GGA-PBEsol run on CoFe2O3, (001) slab, about 13 Å thick, with Mn for the outermost Fe finished: work function = 3.42 eV